Simulation summary

- clean RuAl(110), surface Ru atom (bonded to 6 Al and 4 Ru, and to 2 F of the adsorbate; 0.1 Å above the adsorbate-free surface's top heavy atom) beside reacted CF3 (split into CF (on Ru) and 2 × F (on Al and Ru)), coverage 1.00 × 10¹⁴ cm⁻²: r²SCAN ΔSCF on r²SCAN+rVV10 geometries (remark: its lab check passed, but had no case like this; other products may be lower) binding energy offset of the ruthenium 3d5/2 photoemission peak from the substrate's own peak -0.11 eV, Ru 3d5/2 XPS shift due to initial-state effects, measured from the substrate's own peak 0.15 eV, screening component of the substrate-referenced ruthenium 3d5/2 binding-energy shift -0.26 eV